DFT results

Q: What does DFT (LDA) give for a freestanding sheet of GeSb2Te4 (space group R3m, no. 160) (1 monolayer) (remark: doubtful)?
A: The electron affinity is 4.48 eV.

Q: What does vdW-DF-cx give for ordered Cs0.5Rb0.5Cl (space group P4/mmm, no. 123)?
A: The volume is 31.0 Å³/atom.

Q: What does DFT-PBEsol give for a neutral Mo monovacancy in MoB4 (space group Immm, no. 71) (calculated in a cell of 25 atoms)?
A: The mean outward shift of the defect site's first shell of neighbours is -0.053 Å and the largest shift of a host atom is 0.080 Å.

Q: What does PET-OMat-S (machine-learned potential) give for VSn2MoO8 (space group Imm2, no. 44)?
A: The transverse speed of sound in a polycrystal is 3.710 km/s and the elastic Debye temperature is 542.1 K.

Q: What does PET-OMat-S (machine-learned potential) give for Al substituting for Si in fluorite-type CoSi2 (space group Fm-3m) (1 in 16)?
A: The substitution energy is 0.10 eV.

Task: estimate the DFT-PBE result for Cd2ZnTe3 (space group P3m1, no. 156).
Answer: volume 34.0 Å³/atom

Task: estimate the DFT-PBE result for a neutral N monovacancy (site 2 of 4) in ordered ZnGe0.5Si0.5N2 (space group Pc, no. 7) (supercell size: 32 atoms, reference: pure elements).
Answer: formation energy 3.71 eV

Task: estimate the PET-MAD-S 1.6 (machine-learned potential) result for the (001) face of Ti2WGe6 (space group C222, no. 21) (thickness t = 6.7 Å).
Answer: surface energy 1.45 J/m2

Task: estimate the SevenNet-l3i5 (machine-learned potential) result for ordered Ga0.5Al0.5P0.5Sb0.5 (space group R3m, no. 160).
Answer: volume 25.4 Å³/atom

Q: What does DFT-PBE give for the (110) face of CuAu-type NiPt (thickness t = 7.7 Å)?
A: The mean distance to the nearest neighbour is 2.593 Å, the distance between the film's outermost nuclei is 5.699 Å and the shortest distance between two atoms is 2.579 Å.

Q: What does DFT-PBEsol give for neutral interstitial C in WTi3C4 (space group R-3m, no. 166) (supercell size: 32 atoms, reference: pure elements) (remark: doubtful: it includes the strain energy of another functional's geometry)?
A: The formation energy is 4.32 eV.

Q: What does HSE06@PBE give for a freestanding sheet of CaBiS2F (space group P4/nmm, no. 129) (1 monolayer)?
A: The calculated band gap is 1.15 eV.